DFT results

optB88-vdW gives AgPtGa<sub>8</sub> in C222, no. 21 (remark: doubtful: it includes the strain energy of another functional's geometry) an energy relative to the composition-weighted average of PtGa<sub>4</sub> and AgGa<sub>4</sub> in their Ccce forms of 8.260 meV/atom.